| crystal | space group | case | method | remark | result |
|---|---|---|---|---|---|
| Sn | Pm-3m | - | LDA+SOC | doubtful | DOS within ~0.2 eV of EF 0.509 states/eV per atom |
| NiAs-type NiBi | - | +2% uniaxial strain along [0001] | optB88-vdW | - | average volume per atom 20.0 Å^3/atom |
| S3 Se1 Ti1 W1 | P3m1 | - | LDA | doubtful | DOS within ~0.2 eV of EF 0.277 states/eV per atom |
| Br2 I1 Tl3 | P-6m2 | - | PBE | - | average electronic part of the relative permittivity 5.426; polarization-averaged long-wavelength refractive index 2.329 |